Computed values

HSE gives B2 VRu an E_f of -0.3 eV per atom.

WC predicts that CdZn3SeTe3 (R3m) has an E_f of -0.4 eV per atom.

SevenNet-0 (machine-learned potential) predicts that LaAsO4 (I4_1/amd) has an E_f of -2.4 eV per atom. Experiment gives LaAsO4 (P21/c) a formation enthalpy of -1556.9 kJ/mol, or -2.6894 eV/atom (298 K).

HSE predicts that intermetallic Sc3PtZn2 (P-3m1) has an E_f of -0.8 eV per atom.

GGA-PBEsol gives Tl3PS3 (R3m) an E_f of -0.3 eV per atom.

DFT-LDA gives LiSiNO (R3m) an E_f of -2.0 eV per atom.

PET-MAD-S 1.6 (machine-learned potential) predicts that intermetallic Mg6Cu2AuBi3 (Immm) has an E_f of -0.1 eV per atom.

RPA@r2SCAN gives SrI2 (R-3m) an E_f of -2.1 eV per atom. Experiment gives SrI2 (Pbca) a formation enthalpy of -135.5 kcal/mol (298 K).

r²SCAN gives AuPdSb (P213) an E_f of -0.2 eV per atom.

MS1 predicts that Sr2ZnO2ClBr (I4mm) has an E_f of -2.3 eV per atom.

GGA-PBEsol predicts that intermetallic NiCu3 (Cmmm) has an E_f of 0.0 eV per atom.

PET-OMAD-S (machine-learned potential) gives Li2HgSiSe4 (I-42m) an E_f of -0.7 eV per atom.

GGA-PBEsol gives CsRb2Au3Sb2 (R-3m) an E_f of -0.4 eV per atom.

PET-OMAD-S (machine-learned potential) predicts that the lead magnesium tin sulfide Pb2MgSnS4 (P2/m) has an E_f of -0.7 eV per atom.

DFT-LDA gives V4SiTe8 (F-43m) (remark: doubtful: it includes the strain energy of another functional's geometry) an E_f of -0.3 eV per atom.

r2SCAN-L gives Ta6TiVCo4 (Amm2) an E_f of -0.2 eV per atom.